DFT results

Compound & Symmetry & System & Functional & Remark & Result \\
\hline
C2H6Hg2O6S2 & C2/c & at 1.5 GPa & r2SCAN+D4 & doubtful & hole mass (harmonic mean over directions) 1.198 m_e \\
YLuH2O2S2 & Pm & +1.2% biaxial strain in the (001) plane & r²SCAN & - & hole mass (harmonic mean over directions) 1.062 m_e; median energy of the optical transitions 7.210 eV; energy relative to the unstrained cell 1.763 meV/atom; mean in-plane stress, positive in tension 1.764 GPa \\